First-principles data

PBE0@PBE gives orthorhombic AsKO2 (space group #57) (+2% (100) biaxial strain) a calculated bandgap energy of 5.85 eV.
HSE06@PBE predicts that B2 ClRb ((110) in-plane biaxial strain of +1%, no out-of-plane cell relaxation) has a calculated direct gap Eg,dir of 6.424 eV. When unstrained ClRb (NaCl type, Fm-3m) is measured, the band gap is 8.2 eV.
GGA-PBEsol predicts that an ultrathin sheet of PtSTe3Ti (in-plane εxx = εyy = +1.5%) has a nearest-neighbor distance averaged over all atoms of 2.536 angstrom, a thickness between the outermost atoms of 3.383 angstrom, a min. S–1NN distance of 2.368 angstrom and a longest S bond length in the first coordination shell of 2.487 angstrom.
r²SCAN predicts that triclinic HfMoPt8 (space group #2) has a calculated bandgap energy of 0.00 eV.